Simulation summary

Calculations on W11B4P4 (space group P-4m2) with r²SCAN yield a formation energy from the elements of -0.18 eV atom⁻¹. Calculations on the sodium lutetium chloride Na₃Lu₂Cl₉ (space group P1, No. 1) with r2SCAN+rVV10 yield a formation energy from the elements of -2.40 eV atom⁻¹. With r2SCAN+U, we obtain for the potassium iron fluoride KFe₂F₆ (space group P-31c, No. 163) a formation energy from the elements of -2.71 eV atom⁻¹. Calculations on MnSO₄ (space group Pmn2₁, No. 31) with r2SCAN+U yield a formation energy from the elements of -1.84 eV atom⁻¹. In experiments on MnSO4 (Cmcm), the formation enthalpy is -1065.3 kJ/mol (298 K). Calculations on the magnesium osmium oxide MgOs₂O₆ (space group P4₂/mnm, No. 136) with r²SCAN yield a formation energy from the elements of -1.58 eV atom⁻¹. With r²SCAN, we obtain for the lithium iron nitride Li₅Fe₂N₄ (space group C2, No. 5) a formation energy from the elements of -0.43 eV atom⁻¹. Calculations on the calcium manganese silicide Ca₃Mn₄Si₄ (space group I4/mmm, No. 139) with r²SCAN yield a formation energy from the elements of -0.51 eV atom⁻¹. Calculations on NaCuOF (space group Pmmm, No. 47) with r²SCAN yield a formation energy from the elements of -1.53 eV atom⁻¹. With PBE, we obtain for the vanadium hydride V₂H (space group P4/nmm, No. 129) a formation energy from the elements of -0.14 eV atom⁻¹. Calculations on the yttrium molybdenum oxide Y₂Mo₂O₇ (space group I4₁/a, No. 88) with r2SCAN+U yield a formation energy from the elements of -2.96 eV atom⁻¹. With rev-vdW-DF2, we obtain for Cs4IBr3 (space group Im-3m) a formation energy from the elements of -1.79 eV atom⁻¹. With r²SCAN, we obtain for ZrPtH (space group P4/nmm) a formation energy from the elements of -0.91 eV atom⁻¹. With r²SCAN, we obtain for GeSi₂O₆ (space group C2, No. 5) a formation energy from the elements of -2.58 eV atom⁻¹. With r2SCAN+rVV10, we obtain for MnNi2P2 (space group P21/m) a formation energy from the elements of -0.46 eV atom⁻¹. With r²SCAN, we obtain for the vanadium molybdenum chromium germanide VMoCr₂Ge (space group R3m, No. 160) a formation energy from the elements of -0.12 eV atom⁻¹. Calculations on the silver palladium bromide Ag₂PdBr₆ (space group R-3, No. 148) with rev-vdW-DF2 yield a formation energy from the elements of -0.29 eV atom⁻¹.